Computed values

| crystal | space group | case | method | remark | surface energy [J/m²] |
|---|---|---|---|---|---|
| Ta₈Rh₇ScSr₁₆O₄₈ | I4/m, no. 87 | (100) surface plane | DFT-r2SCAN | - | 1.5 |
| Ag₃GdBr₆ | C2, no. 5 | (111) surface plane | r2SCAN+rVV10 | perhaps lowered by a distortion | 0.3 |
| Ga₃CuTa₂ | P6₃/mmc, no. 194 | (10-10) surface plane | DFT-PBEsol | - | 1.9 |
| Ni₅Ge₃ | C2/c, no. 15 | (30-1) surface plane, spin polarization neglected | DFT-r2SCAN | - | 1.5 |
| Hf5Al3N | P63/mcm | (20-21) surface | DFT-r2SCAN | - | 2.2 |
| Li3AgZn | R3m | (01-15) surface | DFT-r2SCAN | - | 0.8 |
| ZrCu₄S₄ | I-42m, no. 121 | (114) surface plane | DFT-r2SCAN | - | 0.1 |
| W₄Hf₉B | P6₃/mmc, no. 194 | (10-10) surface plane | DFT-r2SCAN | - | 2.3 |